Simulation summary

1:2 ordered perovskite Ba3MgTa2O9, ion: O, by: vacancy, charge: 0, directions: 3 | r2SCAN (on a learned potential's structures, which DFT didn't relax again where its forces were small, with any size correction from that potential's own relaxations) | activation barrier for 3D O migration via the vacancy mechanism (cell charge q = 0) 3.28 eV